First-principles data

α-cristobalite SiO<sub>2</sub>(101) slab with single (Q3) silanols at a coverage of 4.9 nm⁻², surface O atom (bonded to Si, and to In of the adsorbate; accepting an H bond from O; 0.3 Å below the adsorbate-free surface's top heavy atom) beside the adsorbed product of the step O-InMe2* + O3 → O-InMe(CH2-OOOH)* (earlier: InMe3 binds at O-H and loses Me as CH4), θ = 0.61 nm⁻²; HSE06 ΔSCF on r2SCAN+rVV10 geometries (remark: its lab check passed, but had no case like this; the product may have lower forms); core-level O 1s binding energy (from the vacuum level of the adsorbate-free surface, calibrated to one measured line) 536.46 eV; core-level O 1s binding-energy shift (relative to the substrate's own line) -1.49 eV
the aqueous cleavage of the In-O bond of In(OH)2(H2O)-OZn(OH)(H2O)2 (a cluster model of an oxide of In, Ga, Zn or Sn, such as IGZO or ITO) by F⁻, 3 further explicit waters, etchant at 1 mol/L, a path on which the metal first binds the new group; r2SCAN-D4/SMD//B3LYP-D4 (remark: this method missed its lab check; the metal has fewer neighbors than in many solids, so may react far more easily than its film; the metal may hold too few waters; ωB97M-V's barriers on metals are below measured ones; forms with a further bridge, which can be much lower, were left out); Gibbs energy barrier at 25 °C (largest rise from the reactants or any minimum reached first) 38.4 kJ/mol; log10 of the Eyring rate per bond in s⁻¹ (25 °C, 1 mol/L of etchant) 6.1
an extra Ru atom in amorphous Si2N2O, mean over cells' lowest sites; DFT-r2SCAN (remark: not checked against measurements; a learned potential made the glass; the guest binds to a flaw of the glass in some cells; inside a band); transition level above valence band (+3/+2) -1.03 eV
isolated neutral Ag–Au atom pair, lowest-energy state found, classical scattering from the repulsive branch, as a function of c.m. collision energy; scalar-relativistic LDA (remark: not checked against measurements); momentum-transfer cross section (at 100 eV) 5.53 Å²; momentum-transfer cross section (at 300 eV) 3.64 Å²; momentum-transfer cross section (at 1000 eV) 2.10 Å²; momentum-transfer cross section (at 3000 eV) 1.19 Å²
isolated Cu adatom on Cu(110) biaxially compressed by 1.5%; DFT-PBEsol (remark: not checked against measurements); hopping diffusion barrier in the easiest direction 0.341 eV; hopping diffusion barrier in the second easiest direction 1.304 eV; barrier for exchange with a surface atom 0.344 eV
fluorine-terminated m-HfO<sub>2</sub>(001) with a bridging F density of 7.6 nm⁻², surface Hf atom (bonded to 4 O and 2 F, and to O of the adsorbate; 1.0 Å below the adsorbate-free surface's top heavy atom) beside intact adsorbed MeOH, θ = 0.95 nm⁻²; r2SCAN ΔSCF on r2SCAN+rVV10 geometries (remark: its lab check passed, but had no case like this; one of several forms of this termination; the surface is metastable, as it has a lower form; less sure for a transition metal in a compound); core-level Hf 4f7/2 binding-energy shift (relative to the substrate's own line) 0.15 eV; initial-state part of the Hf 4f7/2 shift (relative to the substrate's own line) -0.17 eV; final-state (screening) part of the Hf 4f7/2 shift (relative to the substrate's own line) 0.32 eV
amorphous In-Ga-Zn oxide (In:Ga:Zn = 3:1:2), O atom (bonded to 2 In and 2 Zn; 3.85 Å from the defect) at an O vacancy (charge +2; the missing O was bonded to 3 In; nearest metals In at 2.1 Å, In at 2.2 Å, In at 2.6 Å, In at 2.7 Å and Zn at 3.6 Å); HSE06 on r2SCAN geometries (remark: such values missed their lab check; a learned potential made the glass; the sign means little, as η is near 1); quadrupole coupling C_Q of ¹⁷O 2.10 MHz
reaction Ru(Cp)* → Ru(cyclo[CCHCHCHCH])* + H* on Ru(0001); optB88-vdW//rev-vdW-DF2 (remark: this method puts whole depositions too far uphill); reaction energy (each species adsorbed separately) 0.02 eV
ZrO<sub>2</sub>:Ti (6.25 cat%) in the monoclinic P21/c phase, epitaxially strained to the (001) plane of the polar phase at +3% biaxial strain, in its own lowest-energy orientation, single Zr<sub>30</sub>Ti<sub>2</sub>O<sub>64</sub> SQS; r2SCAN+rVV10; mean Born effective charge of Ti 5.15 e; mean Born effective charge of Zr 5.31 e; mean Born effective charge of O -2.65 e
a Si dangling bond (backed by two O and one Si) near the interface of SiO2 on Si0.75Ge0.25(110) strained to Si, 1.4 Å into the amorphous SiO2 from interface 1, total charge 0, reaction: Si• + H2O → Si-OH + H; HISS (remark: one path at one site in one model; the released atom ends up bonded, not free; an end point may not be fully relaxed; the path dips below its start; not checked against measurements); energy of the initial state relative to the neutral dangling bond alone and H2O in the gas -0.16 eV
SiCl(OH)⁻ formation by electron attachment to gas-phase SiOCl(OH) with loss of a neutral oxygen atom; ωB97M-V//ωB97X-D3(BJ) (remark: not checked against measurements); thermochemical threshold energy at 0 K 5.10 eV
pristine Mo(110), MoCl5 adsorbed on a full inhibitor layer of phenol (bound by phenol → C6H5O* + ½ H2; 2.6 per nm²), less one molecule per cell,, A = 1.54 nm² per cell; optB88-vdW//r2SCAN+rVV10 (remark: not checked against measurements); molecular adsorption energy (negative if bound) -5.66 eV
gaseous FeCl3; PBE0-D3(BJ); Fe-Cl distance (centre to ligand) 2.123 Å; intrinsic atomic orbital charge on the central Fe 1.53 e; Bader charge on the central Fe 1.57 e
first transition state in the aqueous cleavage of the Si-C bond of Si(OH)3-CH2SiH3 (a cluster model of SiC or SiCO) by acid hydrolysis with H3O⁺, 4 further explicit waters, etchant at 1 mol/L, direct path with no adduct; at this point: H transfer; B3LYP-D4/C-PCM; Si-C distance (bond to the leaving group) 1.930 Å; magnitude of the imaginary frequency 1188 cm-1
Al(dmap)Cl2 adsorbed on Al-terminated θ-CuAl2(001), dmap: 1-dimethylamino-2-propoxide; r2SCAN+rVV10//rev-vdW-DF2 (remark: the same calculation in rev-vdW-DF2 missed its lab check on binding energies); harmonic free energy of adsorption at 10 Pa (200 °C) -0.48 eV; harmonic free energy of adsorption at 10 Pa (300 °C) -0.20 eV; harmonic free energy of adsorption at 10 Pa (400 °C) 0.08 eV
clean amorphous InGaZnO<sub>4</sub>, surface Ga atom (bonded to 4 O; 1.2 Å below the surface's top heavy atom; one of 4 alike); PBEsol ΔSCF on r2SCAN+rVV10 geometries (remark: its lab check passed, but had no case like this; one small patch, and a learned potential made the glass); core-level Ga 2p3/2 binding-energy shift (relative to the substrate's own line) 0.23 eV
the aqueous cleavage of the Si-O bond of SiF2-O in the ring SiF2O(SiH2O)3 (a cluster model of SiO2) by water (helped by H3PO4), 3 further explicit waters, etchant at 1 mol/L, associative path; LC-ωPBE-D3(BJ)/SMD//B3LYP-D4 (remark: this method missed its lab check); Gibbs energy of the product complex relative to the separated reactants (25 °C) 27.4 kJ/mol
the gas-phase reaction SnCl4(NMe3) → SnCl4 + NMe3; r2SCAN-D4//PBE0-D3(BJ) (remark: not checked against measurements); bond dissociation enthalpy at 298 K 76.3 kJ/mol
oxidative attack of peracetic acid on the Si–Ge bond of Si(GeH<sub>3</sub>)(OH)<sub>2</sub>–GeH<sub>3</sub> (a cluster mimicking SiGe) in aqueous medium, multistep oxidation in 1 M etchant with 3 extra explicit solvent waters; ωB97M-V/C-PCM//B3LYP-D4 (remark: this method missed its lab check; the change with temperature is unreliable; ωB97M-V's barriers for Ge and SiGe are far above those from measured etch rates); log10 of the Eyring rate per bond in s⁻¹ (80 °C, 1 mol/L of etchant) -1.5
gaseous BH2(tBu), name: (tert-butyl)borane; B2GP-PLYP-D3(BJ)//ωB97X-D3(BJ) (remark: not checked against measurements); adiabatic ionization energy (the cation is rearranged) 9.14 eV
gas-phase reaction InH2(NMe2) → InH(NMe2) + H; CCSD(T)//PBE0-D3(BJ) (remark: not checked against measurements); bond dissociation enthalpy at 298 K 304.1 kJ/mol
gaseous InH3(NMe3), name: trihydrido(trimethylamine)indium; ωB97M-V//ωB97X-D3(BJ) (remark: the ion is at best metastable); In 5p share of the extra electron's orbital in the fragmented anion 75 %; In 5s share of the extra electron's orbital in the fragmented anion 12 %; H 1s share of the extra electron's orbital in the fragmented anion 9 %; root-mean-square radius of the extra electron's orbital in the fragmented anion 2.2 Å
a-InGaZnO (In:Ga:Zn = 10:1:1), metal with a share of the trapped electrons at an O vacancy holding one H (charge -1; with two electrons trapped on metals); DFT-r2SCAN (remark: such values missed their lab check, which had only other elements; a learned potential made the glass; most sites may ionize in a larger cell; some sites include a lasting rearrangement of the glass; most sites are probably less stable than at charge +1); size of the quadrupole coupling C_Q of ¹¹⁵In (mean over 11 sites where that is In) 244 MHz; size of the quadrupole coupling C_Q of ¹¹⁵In (lowest of 11 sites where that is In) 95 MHz; size of the quadrupole coupling C_Q of ¹¹⁵In (highest of 11 sites where that is In) 481 MHz; scatter (1σ) of the size of the quadrupole coupling C_Q of ¹¹⁵In (over 11 sites where that is In) 107 MHz; size of the quadrupole coupling C_Q of ¹¹⁵In (mean over the 3 sites where it's bonded to 3 O) 148 MHz; size of the quadrupole coupling C_Q of ¹¹⁵In (mean over the 6 sites where it's bonded to 4 O) 257 MHz
gas-phase reaction BF2Cl → BF2 + Cl; CCSD(T)//PBE0-D3(BJ) (remark: not checked against measurements); bond dissociation enthalpy at 298 K 504.9 kJ/mol